crystal  symmetry  case  method  remark  result
(As4S5)(S8)3  P1  -  HSE06 hybrid DFT  -  calculated lowest direct bandgap 3.36 eV
TmNi2P2  I4/mmm  -  r2SCAN meta-GGA  -  ΔHf -1.09 eV/atom
BaThCuZnSi2  P21/m  -  r2SCAN meta-GGA  -  net spin moment 0.00 Bohr magnetons per atom
CaAl2ThO6  P21/m  -  r2SCAN meta-GGA  -  net spin moment 0.00 Bohr magnetons per atom
CsNb3O6 (010)  Cm  -  r²SCAN+rVV10  -  γ_surf 0.85 J/m2
GeSi2  Imma  -  r2SCAN meta-GGA  -  net spin moment 0.00 Bohr magnetons per atom
BaTaO3  Pm-3m  (110) surface  r²SCAN+rVV10  -  workfunction 3.27 eV
Ac2MgO4  I4/mmm  -  HSE06 hybrid DFT  -  calculated lowest direct bandgap 4.04 eV; calculated band gap with SOC 3.83 eV
K2Ba  P63/mmc  -  r²SCAN+rVV10  the magnetic order is undecided  maximum local magnetic moment 0.04 μB; magnetization 0.01 T; absolute value of the spin polarization at EF 10 %
Li2SrSn2Te4  R-3m  -  DD-RSH-CAM with spin-orbit coupling  -  calculated minimum direct energy gap less the fundamental gap with the dielectric-dependent range-separated hybrid DD-RSH-CAM 0.00 eV
ZnBeS2  Pmn21  -  r2SCAN meta-GGA  -  net spin moment 0.00 Bohr magnetons per atom
ScHfAl  Cmmm  -  r2SCAN meta-GGA  -  ρ_calc 6.86 g/cc; formation energy ΔEcp relative to the most competing phases 130 meV per atom; cohesive energy of the solid 4.89 eV/atom; DOS at the Fermi level 0.84 per eV per atom
Fe10Pt17Al3  C2  -  r2SCAN meta-GGA  -  average volume per atom 14.2 Å³ per atom
Ti28Au12Si2C21  P-1  -  r2SCAN meta-GGA  -  average volume per atom 12.7 Å³ per atom
Ba2MoO5  Pna21  -  r²SCAN+U, of the electrons alone, at long wavelengths  -  birefringence magnitude 0.074; index of refraction 2.068
ordered PtAs0.5P1.5  R-3  -  r²SCAN+rVV10  -  compression modulus 186 GPa
ReAuAlSi  P4/nmm  (001) surface, slab: large  RPBE  -  RPBE Ead(COOH) 0.13 eV; RPBE Ead(HCOO) -0.38 eV; E_ads(COOH) − E_ads(HCOO) (RPBE) 0.52 eV
Ac3FeAl2O9  P-3m1  -  HSE06 hybrid DFT  -  calculated electronic band gap 3.69 eV
NaY3GeS3  I4132  -  r2SCAN meta-GGA  -  compression modulus 66 GPa
Ir2Si3Se3  R-3  -  r²SCAN+rVV10  -  ρ_calc 7.83 g/cc; formation energy ΔEcp relative to the most competing phases 0 meV per atom; cohesive energy of the solid 5.33 eV/atom
PbZr2O6  P21/c  -  HSE06 hybrid DFT  -  calculated lowest direct bandgap 2.96 eV
BaLaPd2  P21/m  -  r2SCAN meta-GGA  -  compression modulus 45 GPa
KGdO2  R-3m  -  r2SCAN meta-GGA  -  shear modulus G 50 GPa; Young's modulus 126 GPa
mercury titanate  P21/c  -  r2SCAN meta-GGA  -  ΔHf -2.10 eV/atom
Ba6In2O9  I4/m  -  r2SCAN meta-GGA  -  calculated lowest direct bandgap 2.98 eV
MnNi3Al4  P4/mmm  -  r2SCAN meta-GGA  -  ρ_calc 5.75 g/cc; formation energy ΔEcp relative to the most competing phases 7 meV per atom; cohesive energy of the solid 4.53 eV/atom; DOS at the Fermi level 0.43 per eV per atom
BaCaAl4Si4O16  P-3  -  HSE06 hybrid DFT  -  calculated lowest direct bandgap 6.63 eV
Y5AgZnBi  Fmmm  neutral Bi vacancy, Bi-rich  r2SCAN meta-GGA  -  E_f 3.89 eV
orthorhombic lanthanum indium oxide  Pnma  -  HSE06 hybrid DFT  -  calculated lowest direct bandgap 4.31 eV; calculated band gap with SOC 4.31 eV
SrPtSi  P213  -  HSE06 hybrid DFT  -  calculated electronic band gap 0.00 eV
W3Mo3Te8  R3  (10-11) surface  r²SCAN+rVV10  -  γ_surf 0.45 J/m2
Cs16Li16Co7O28(CO4)  P1  -  r²SCAN+U  -  average volume per atom 16.3 Å³ per atom